Computed values

AlAs4GaIn3P (space group C2, No. 5), ε_biax = -3% in the (100) plane | HSE06 (remark: doubtful: the cell may not be fully relaxed) | cell parameter a 6.017 Å | calculated density 5.231 g cm⁻³ | average nearest-neighbor distance 2.485 Å | minimum distance from In to its nearest neighbors 2.529 Å | maximum distance from In to its first-shell neighbors 2.587 Å | relative change in the (100) interplanar spacing 2.551 %